Simulation summary

When Ga$_5$Cu$_2$Ni in R$\bar{3}$m is calculated with r²SCAN, the calculated band gap is 0.00 eV.